First-principles data

r²SCAN gives a sheet of ZrTe2 a density of states within about 0.2 eV of the Fermi level of 0.171 states/eV per atom.